r²SCAN predicts that Zn₆Al₁₀B (#160) has a volume of 15.1 Å³/atom.

r²SCAN gives LaNiO₃ (#11) a largest atomic moment of 0.88 μB, a magnetisation of 0.00 T and a lead of parallel spins over the best other order of -6 meV per magnetic atom.